{"formula": "Hg2Cd4S3Se3", "sg": "P3m1", "case": "-0.8% biaxial strain in the (0001) plane", "xc": "GW (G0W0 from r2SCAN)", "calculated bandgap [eV]": 0.80}